{"formula": "CdGeLi2", "sg": "Fm-3m, no. 225", "case": "at the r2SCAN equilibrium geometry", "xc": "r2SCAN + SOC + Boltzmann transport with a constant mean free path", "remark": "the same calculation in r2SCAN missed its lab check; the lattice has imaginary phonons at 295 K in one or more functionals; the mean Hall coefficient's sign depends on the scattering that is assumed", "normal Hall coefficient at 295 K (low field, negative for n-type conduction) [×10⁻¹⁰ m³/C]": 0.520}
{"formula": "Nb3Se4", "sg": "P63/m, no. 176", "case": "at the r2SCAN equilibrium geometry", "xc": "r2SCAN + Boltzmann transport with a constant mean free path", "remark": "this method missed its lab check; the mean Hall coefficient's sign depends on the scattering that is assumed; so anisotropic that a polycrystal's value can lie far from the mean", "initial slope dρ_H/dB of the ordinary Hall resistivity for B ∥ a at 295 K (negative if electron-like) [×10⁻¹⁰ m³/C]": -1.98, "low-field ordinary Hall coeff. (295 K, B ∥ c, n-type negative) [×10⁻¹⁰ m³/C]": -51.8, "ordinary R_H at 295 K (low-field limit, directional average, negative if electron-like) [×10⁻¹⁰ m³/C]": -18.6}
{"formula": "Ba", "sg": "Cmcm, no. 63", "case": "geometry optimized at the r²SCAN level, axis convention a < c < b", "xc": "r2SCAN + Boltzmann transport with a constant relaxation time", "remark": "this method missed its lab check on Hall coefficients for a constant mean free path; the structure isn't fully relaxed; the lattice has imaginary phonons at 295 K in one or more functionals", "initial slope dρ_H/dB of the ordinary Hall resistivity for B ∥ a at 295 K (negative if electron-like) [×10⁻¹⁰ m³/C]": 5.09, "weak-field ordinary Hall coefficient at 295 K with the magnetic field along the b axis [×10⁻¹⁰ m³/C]": 7.28, "low-field ordinary Hall coeff. (295 K, B ∥ c, n-type negative) [×10⁻¹⁰ m³/C]": 35.7, "ordinary R_H at 295 K (low-field limit, directional average, negative if electron-like) [×10⁻¹⁰ m³/C]": 16.0}
{"formula": "Ti2InC", "sg": "P63/mmc", "xc": "r2SCAN + Boltzmann transport with electron-phonon scattering", "remark": "this method missed its lab check on Hall coefficients for a constant mean free path; so anisotropic that a polycrystal's value can lie far from the mean", "initial slope dρ_H/dB of the ordinary Hall resistivity for B ∥ a at 295 K (negative if electron-like) [×10⁻¹⁰ m³/C]": -2.62, "low-field ordinary Hall coeff. (295 K, B ∥ c, n-type negative) [×10⁻¹⁰ m³/C]": 1.39, "ordinary R_H at 295 K (low-field limit, directional average, negative if electron-like) [×10⁻¹⁰ m³/C]": -1.28, "phonon-limited Hall mobility at 295 K from direction-averaged transport coefficients [cm² V⁻¹ s⁻¹]": 11}
{"formula": "Ni2SbTe2", "sg": "P63/mmc, no. 194", "case": "at the r2SCAN equilibrium geometry", "xc": "r2SCAN + SOC + Boltzmann transport with a constant relaxation time", "remark": "the same calculation in r2SCAN missed its lab check on Hall coefficients for a constant mean free path; without dispersion, so weakly bound layers or chains may lie too far apart; a component's sign depends on the scattering that is assumed; so anisotropic that a polycrystal's value can lie far from the mean", "initial slope dρ_H/dB of the ordinary Hall resistivity for B ∥ a at 295 K (negative if electron-like) [×10⁻¹⁰ m³/C]": 0.711, "low-field ordinary Hall coeff. (295 K, B ∥ c, n-type negative) [×10⁻¹⁰ m³/C]": 5.76, "ordinary R_H at 295 K (low-field limit, directional average, negative if electron-like) [×10⁻¹⁰ m³/C]": 2.40}
{"formula": "Ge3LaTi", "sg": "P63/mmc, no. 194", "case": "at the r2SCAN equilibrium geometry", "xc": "LAK + Boltzmann transport with a constant mean free path", "remark": "the same calculation in r2SCAN missed its lab check; a component's sign depends on the scattering that is assumed", "initial slope dρ_H/dB of the ordinary Hall resistivity for B ∥ a at 295 K (negative if electron-like) [×10⁻¹⁰ m³/C]": -3.38, "low-field ordinary Hall coeff. (295 K, B ∥ c, n-type negative) [×10⁻¹⁰ m³/C]": -8.31, "ordinary R_H at 295 K (low-field limit, directional average, negative if electron-like) [×10⁻¹⁰ m³/C]": -5.02}
{"formula": "Ti2Rh6B", "sg": "Fm-3m", "case": "r2SCAN structure", "xc": "HSE06 + Boltzmann transport with a constant relaxation time", "remark": "the same calculation in r2SCAN missed its lab check on Hall coefficients for a constant mean free path", "normal Hall coefficient at 295 K (low field, negative for n-type conduction) [×10⁻¹⁰ m³/C]": 2.38}
{"formula": "rock-salt YSe", "sg": "Fm-3m", "case": "r2SCAN structure", "xc": "r2SCAN + SOC + Boltzmann transport with a constant mean free path", "remark": "the same calculation in r2SCAN missed its lab check; the lattice has imaginary phonons at 295 K in one or more functionals", "normal Hall coefficient at 295 K (low field, negative for n-type conduction) [×10⁻¹⁰ m³/C]": -2.34}
{"formula": "Cu2ScSi2", "sg": "I4/mmm, no. 139", "case": "at the r2SCAN equilibrium geometry", "xc": "r2SCAN + Boltzmann transport with a constant relaxation time", "remark": "this method missed its lab check on Hall coefficients for a constant mean free path", "initial slope dρ_H/dB of the ordinary Hall resistivity for B ∥ a at 295 K (negative if electron-like) [×10⁻¹⁰ m³/C]": 2.15, "low-field ordinary Hall coeff. (295 K, B ∥ c, n-type negative) [×10⁻¹⁰ m³/C]": 0.563, "ordinary R_H at 295 K (low-field limit, directional average, negative if electron-like) [×10⁻¹⁰ m³/C]": 1.62}
{"formula": "GaLaNi", "sg": "P21/c, no. 14", "case": "crystal structure from r²SCAN, cell edges a, b, c in order of increasing length", "xc": "r2SCAN + SOC + Boltzmann transport with a constant relaxation time", "remark": "the same calculation in r2SCAN missed its lab check on Hall coefficients for a constant mean free path", "ordinary R_H at 295 K (low-field limit, directional average, negative if electron-like) [×10⁻¹⁰ m³/C]": 0.312}
{"formula": "PbSr", "sg": "Cmcm, no. 63", "case": "crystal structure from r2SCAN, cell edges c, a, b in order of increasing length", "xc": "r2SCAN + SOC + Boltzmann transport with a constant relaxation time", "remark": "the same calculation in r2SCAN missed its lab check on Hall coefficients for a constant mean free path; a component's sign depends on the scattering that is assumed; so anisotropic that a polycrystal's value can lie far from the mean", "initial slope dρ_H/dB of the ordinary Hall resistivity for B ∥ a at 295 K (negative if electron-like) [×10⁻¹⁰ m³/C]": -16.2, "weak-field ordinary Hall coefficient at 295 K with the magnetic field along the b axis [×10⁻¹⁰ m³/C]": 9.66, "low-field ordinary Hall coeff. (295 K, B ∥ c, n-type negative) [×10⁻¹⁰ m³/C]": -5.25, "ordinary R_H at 295 K (low-field limit, directional average, negative if electron-like) [×10⁻¹⁰ m³/C]": -3.93}
{"formula": "Ga2LiPt", "sg": "Fm-3m, no. 225", "case": "at the r2SCAN equilibrium geometry", "xc": "r2SCAN + Boltzmann transport with a constant mean free path", "remark": "this method missed its lab check", "normal Hall coefficient at 295 K (low field, negative for n-type conduction) [×10⁻¹⁰ m³/C]": 2.22}
{"formula": "TiRh3", "sg": "Pm-3m", "case": "r2SCAN structure", "xc": "r2SCAN + SOC + Boltzmann transport with a constant mean free path", "remark": "the same calculation in r2SCAN missed its lab check", "normal Hall coefficient at 295 K (low field, negative for n-type conduction) [×10⁻¹⁰ m³/C]": 1.40}
{"formula": "cubic O3Re", "sg": "Pm-3m, no. 221", "case": "at the r2SCAN equilibrium geometry", "xc": "r2SCAN + Boltzmann transport with a constant relaxation time", "remark": "this method missed its lab check on Hall coefficients for a constant mean free path", "normal Hall coefficient at 295 K (low field, negative for n-type conduction) [×10⁻¹⁰ m³/C]": -2.49}
{"formula": "CuPbY", "sg": "P63mc, no. 186", "case": "at the r2SCAN equilibrium geometry", "xc": "HSE06 + Boltzmann transport with a constant relaxation time", "remark": "the same calculation in r2SCAN missed its lab check on Hall coefficients for a constant mean free path; the mean Hall coefficient's sign depends on the scattering that is assumed; so anisotropic that a polycrystal's value can lie far from the mean", "initial slope dρ_H/dB of the ordinary Hall resistivity for B ∥ a at 295 K (negative if electron-like) [×10⁻¹⁰ m³/C]": 38.8, "low-field ordinary Hall coeff. (295 K, B ∥ c, n-type negative) [×10⁻¹⁰ m³/C]": 61.1, "ordinary R_H at 295 K (low-field limit, directional average, negative if electron-like) [×10⁻¹⁰ m³/C]": 46.2}
{"formula": "ZrSb", "sg": "P213", "case": "r2SCAN structure", "xc": "r2SCAN + Boltzmann transport with a constant relaxation time", "remark": "this method missed its lab check on Hall coefficients for a constant mean free path; the mean Hall coefficient's sign depends on the scattering that is assumed", "normal Hall coefficient at 295 K (low field, negative for n-type conduction) [×10⁻¹⁰ m³/C]": -0.478}
{"formula": "Cu3Au-type HfIr3", "case": "at the r2SCAN equilibrium geometry", "xc": "PBEsol + Boltzmann transport with a constant relaxation time", "remark": "the same calculation in r2SCAN missed its lab check on Hall coefficients for a constant mean free path", "normal Hall coefficient at 295 K (low field, negative for n-type conduction) [×10⁻¹⁰ m³/C]": 2.09}
{"formula": "Nb3S6Sn", "sg": "P6322, no. 182", "case": "at the r2SCAN equilibrium geometry", "xc": "PBEsol + Boltzmann transport with a constant mean free path", "remark": "the same calculation in r2SCAN missed its lab check; so anisotropic that a polycrystal's value can lie far from the mean", "initial slope dρ_H/dB of the ordinary Hall resistivity for B ∥ a at 295 K (negative if electron-like) [×10⁻¹⁰ m³/C]": 8.05, "low-field ordinary Hall coeff. (295 K, B ∥ c, n-type negative) [×10⁻¹⁰ m³/C]": 15.3, "ordinary R_H at 295 K (low-field limit, directional average, negative if electron-like) [×10⁻¹⁰ m³/C]": 10.5}
{"formula": "La6Pd13Zn4", "sg": "Im-3m", "case": "r2SCAN structure", "xc": "LAK + Boltzmann transport with a constant relaxation time", "remark": "the same calculation in r2SCAN missed its lab check on Hall coefficients for a constant mean free path", "normal Hall coefficient at 295 K (low field, negative for n-type conduction) [×10⁻¹⁰ m³/C]": 4.89}
{"formula": "Chevrel-phase Mo6Se8Tl", "case": "at the r2SCAN equilibrium geometry", "xc": "PBEsol + Boltzmann transport with a constant relaxation time", "remark": "the same calculation in r2SCAN missed its lab check on Hall coefficients for a constant mean free path; a component's sign depends on the scattering that is assumed", "initial slope dρ_H/dB of the ordinary Hall resistivity for B ∥ a at 295 K (negative if electron-like) [×10⁻¹⁰ m³/C]": 2.25, "low-field ordinary Hall coeff. (295 K, B ∥ c, n-type negative) [×10⁻¹⁰ m³/C]": 1.11, "ordinary R_H at 295 K (low-field limit, directional average, negative if electron-like) [×10⁻¹⁰ m³/C]": 1.87}
{"formula": "alpha-ThSi2-type LaSi2", "sg": "I41/amd", "case": "r2SCAN structure", "xc": "HSE06 + Boltzmann transport with a constant relaxation time", "remark": "the same calculation in r2SCAN missed its lab check on Hall coefficients for a constant mean free path", "initial slope dρ_H/dB of the ordinary Hall resistivity for B ∥ a at 295 K (negative if electron-like) [×10⁻¹⁰ m³/C]": -2.04, "low-field ordinary Hall coeff. (295 K, B ∥ c, n-type negative) [×10⁻¹⁰ m³/C]": 1.17, "ordinary R_H at 295 K (low-field limit, directional average, negative if electron-like) [×10⁻¹⁰ m³/C]": -0.973}
{"formula": "Bi2Ni", "sg": "C2/m, no. 12", "case": "structure optimized with r2SCAN, axes chosen so that a > c > b", "xc": "r2SCAN + Boltzmann transport with a constant mean free path", "remark": "this method missed its lab check; the mean Hall coefficient's sign depends on the scattering that is assumed; the bands' parts of the mean Hall coefficient nearly cancel, so unequal scattering could change even its sign", "ordinary R_H at 295 K (low-field limit, directional average, negative if electron-like) [×10⁻¹⁰ m³/C]": -1.40}
{"formula": "HLiPd", "sg": "P4/mmm, no. 123", "xc": "RPBE + Boltzmann transport with electron-phonon scattering", "remark": "the same calculation in r2SCAN missed its lab check on Hall coefficients for a constant mean free path; the phonons aren't converged", "initial slope dρ_H/dB of the ordinary Hall resistivity for B ∥ a at 295 K (negative if electron-like) [×10⁻¹⁰ m³/C]": -6.11, "low-field ordinary Hall coeff. (295 K, B ∥ c, n-type negative) [×10⁻¹⁰ m³/C]": -0.054, "ordinary R_H at 295 K (low-field limit, directional average, negative if electron-like) [×10⁻¹⁰ m³/C]": -4.09, "phonon-limited Hall mobility at 295 K from direction-averaged transport coefficients [cm² V⁻¹ s⁻¹]": 29}
{"formula": "Bi2Pt", "sg": "P31m, no. 157", "case": "at the r2SCAN equilibrium geometry", "xc": "r2SCAN + SOC + Boltzmann transport with a constant relaxation time", "remark": "the same calculation in r2SCAN missed its lab check on Hall coefficients for a constant mean free path; without dispersion, so weakly bound layers or chains may lie too far apart", "initial slope dρ_H/dB of the ordinary Hall resistivity for B ∥ a at 295 K (negative if electron-like) [×10⁻¹⁰ m³/C]": -5.51, "low-field ordinary Hall coeff. (295 K, B ∥ c, n-type negative) [×10⁻¹⁰ m³/C]": 12.1, "ordinary R_H at 295 K (low-field limit, directional average, negative if electron-like) [×10⁻¹⁰ m³/C]": 0.348}
{"formula": "MoNiP8", "sg": "P-31c, no. 163", "case": "at the r2SCAN equilibrium geometry", "xc": "HSE06 + Boltzmann transport with a constant mean free path", "remark": "the same calculation in r2SCAN missed its lab check; its Fermi surface is small, so slight doping could change this greatly; this method found a gap on its coarse mesh, which may be false; the mean Hall coefficient's sign depends on the scattering that is assumed", "initial slope dρ_H/dB of the ordinary Hall resistivity for B ∥ a at 295 K (negative if electron-like) [×10⁻¹⁰ m³/C]": 33.5, "low-field ordinary Hall coeff. (295 K, B ∥ c, n-type negative) [×10⁻¹⁰ m³/C]": 134, "ordinary R_H at 295 K (low-field limit, directional average, negative if electron-like) [×10⁻¹⁰ m³/C]": 67.0}
{"formula": "BiIn", "sg": "P4/nmm, no. 129", "case": "at the r2SCAN equilibrium geometry", "xc": "r2SCAN + Boltzmann transport with a constant relaxation time", "remark": "this method missed its lab check on Hall coefficients for a constant mean free path; without dispersion, so weakly bound layers or chains may lie too far apart; the mean Hall coefficient's sign depends on the scattering that is assumed", "initial slope dρ_H/dB of the ordinary Hall resistivity for B ∥ a at 295 K (negative if electron-like) [×10⁻¹⁰ m³/C]": -9.04, "low-field ordinary Hall coeff. (295 K, B ∥ c, n-type negative) [×10⁻¹⁰ m³/C]": -4.80, "ordinary R_H at 295 K (low-field limit, directional average, negative if electron-like) [×10⁻¹⁰ m³/C]": -7.63}
{"formula": "Al5Mo", "sg": "R-3c", "case": "r2SCAN structure", "xc": "r2SCAN + SOC + Boltzmann transport with a constant relaxation time", "remark": "the same calculation in r2SCAN missed its lab check on Hall coefficients for a constant mean free path", "initial slope dρ_H/dB of the ordinary Hall resistivity for B ∥ a at 295 K (negative if electron-like) [×10⁻¹⁰ m³/C]": -2.14, "low-field ordinary Hall coeff. (295 K, B ∥ c, n-type negative) [×10⁻¹⁰ m³/C]": -2.56, "ordinary R_H at 295 K (low-field limit, directional average, negative if electron-like) [×10⁻¹⁰ m³/C]": -2.28}
{"formula": "Ge2W", "sg": "Pnma, no. 62", "case": "r2SCAN-relaxed structure, b < a < c", "xc": "HSE06 + Boltzmann transport with a constant mean free path", "remark": "the same calculation in r2SCAN missed its lab check; a component's sign depends on the scattering that is assumed", "initial slope dρ_H/dB of the ordinary Hall resistivity for B ∥ a at 295 K (negative if electron-like) [×10⁻¹⁰ m³/C]": 36.5, "weak-field ordinary Hall coefficient at 295 K with the magnetic field along the b axis [×10⁻¹⁰ m³/C]": -48.2, "low-field ordinary Hall coeff. (295 K, B ∥ c, n-type negative) [×10⁻¹⁰ m³/C]": -19.6, "ordinary R_H at 295 K (low-field limit, directional average, negative if electron-like) [×10⁻¹⁰ m³/C]": -10.4}
{"formula": "GaHf2", "sg": "I4/mcm, no. 140", "case": "at the r2SCAN equilibrium geometry", "xc": "r2SCAN + SOC + Boltzmann transport with a constant relaxation time", "remark": "the same calculation in r2SCAN missed its lab check on Hall coefficients for a constant mean free path", "initial slope dρ_H/dB of the ordinary Hall resistivity for B ∥ a at 295 K (negative if electron-like) [×10⁻¹⁰ m³/C]": 1.19, "low-field ordinary Hall coeff. (295 K, B ∥ c, n-type negative) [×10⁻¹⁰ m³/C]": 5.99, "ordinary R_H at 295 K (low-field limit, directional average, negative if electron-like) [×10⁻¹⁰ m³/C]": 2.79}
{"formula": "BaSi2", "sg": "P6/mmm, no. 191", "case": "at the r2SCAN equilibrium geometry", "xc": "r2SCAN + Boltzmann transport with a constant mean free path", "remark": "this method missed its lab check; the lattice has imaginary phonons at 295 K in one or more functionals; the bands' parts of the mean Hall coefficient nearly cancel, so unequal scattering could change even its sign; so anisotropic that a polycrystal's value can lie far from the mean", "initial slope dρ_H/dB of the ordinary Hall resistivity for B ∥ a at 295 K (negative if electron-like) [×10⁻¹⁰ m³/C]": -0.049, "low-field ordinary Hall coeff. (295 K, B ∥ c, n-type negative) [×10⁻¹⁰ m³/C]": -1.46, "ordinary R_H at 295 K (low-field limit, directional average, negative if electron-like) [×10⁻¹⁰ m³/C]": -0.520}
{"formula": "BaPb", "sg": "Cmcm", "case": "r2SCAN structure, axes c < a < b", "xc": "HSE06 + Boltzmann transport with a constant mean free path", "remark": "the same calculation in r2SCAN missed its lab check; a component's sign depends on the scattering that is assumed; so anisotropic that a polycrystal's value can lie far from the mean", "initial slope dρ_H/dB of the ordinary Hall resistivity for B ∥ a at 295 K (negative if electron-like) [×10⁻¹⁰ m³/C]": -45.1, "weak-field ordinary Hall coefficient at 295 K with the magnetic field along the b axis [×10⁻¹⁰ m³/C]": 11.2, "low-field ordinary Hall coeff. (295 K, B ∥ c, n-type negative) [×10⁻¹⁰ m³/C]": -40.2, "ordinary R_H at 295 K (low-field limit, directional average, negative if electron-like) [×10⁻¹⁰ m³/C]": -24.7}
{"formula": "HfOsP", "sg": "P-62m, no. 189", "case": "at the r2SCAN equilibrium geometry", "xc": "HSE06 + Boltzmann transport with a constant relaxation time", "remark": "the same calculation in r2SCAN missed its lab check on Hall coefficients for a constant mean free path; a component's sign depends on the scattering that is assumed; so anisotropic that a polycrystal's value can lie far from the mean", "initial slope dρ_H/dB of the ordinary Hall resistivity for B ∥ a at 295 K (negative if electron-like) [×10⁻¹⁰ m³/C]": 0.349, "low-field ordinary Hall coeff. (295 K, B ∥ c, n-type negative) [×10⁻¹⁰ m³/C]": 16.1, "ordinary R_H at 295 K (low-field limit, directional average, negative if electron-like) [×10⁻¹⁰ m³/C]": 5.59}